According to PET-OMat-S (machine-learned potential), Cr1 Mn2 Pt1 (Fm-3m) (remark: without LO-TO splitting) has a top optical phonon of 202 cm-1.

At the MACE-MPA-0 (machine-learned potential) level, O4 Pb2 Ta1 (I4/mmm) (remark: without LO-TO splitting) shows a top optical phonon of 515 cm-1.

At the PET-OMat-S (machine-learned potential) level, VSi2C3 (Cmc21) (remark: without LO-TO splitting) shows a top optical phonon of 841 cm-1.

According to DFT (PBEsol), Ba6 Mn2 N6 O1 (R-3) (remark: without LO-TO splitting) has a top optical phonon of 827 cm-1.

According to PET-OMat-S (machine-learned potential), Al1 As4 B3 (Amm2) (remark: without LO-TO splitting) has a top optical phonon of 658 cm-1.

At the CHGNet 0.3.0 (machine-learned potential) level, Ca3 Nb2 O9 Sr1 (P-3m1) (remark: without LO-TO splitting) shows a top optical phonon of 861 cm-1.

At the PET-OMat-S (machine-learned potential) level, Sr2InBi5 (I4/mmm) (remark: without LO-TO splitting) shows a top optical phonon of 115 cm-1.

According to DFT (PBEsol), As1 Ni3 Sr4 (Pmm2) (remark: without LO-TO splitting) has a top optical phonon of 273 cm-1.

At the EAM (force field) level, Al1 Co1 Fe6 (P4/mmm) (remark: without LO-TO splitting) shows a top optical phonon of 348 cm-1.

At the DFT (PBEsol) level, Eu1 Pt1 (P63/mmc) (remark: without LO-TO splitting) shows a top optical phonon of 154 cm-1.

At the MACE-MPA-0 (machine-learned potential) level, Cu2InGaO4 (P-6m2) (remark: without LO-TO splitting) shows a top optical phonon of 656 cm-1.

At the rVV10 level, C6H2I2N2O (P212121) (remark: without LO-TO splitting) shows a top optical phonon of 3112 cm-1.

According to DFT (LDA), C1 S14 (R-3m) (remark: without LO-TO splitting) has a top optical phonon of 1543 cm-1.

At the MACE-MPA-0 (machine-learned potential) level, HgAs2 (Pna21) (remark: without LO-TO splitting) shows a top optical phonon of 229 cm-1.

At the DFT (PBEsol) level, Hg1 Pb4 S3 Se2 (I4/mmm) (remark: without LO-TO splitting) shows a top optical phonon of 281 cm-1.

According to DFT (PBEsol), Ag3 S1 Se3 V1 (R3m) (remark: without LO-TO splitting) has a top optical phonon of 389 cm-1.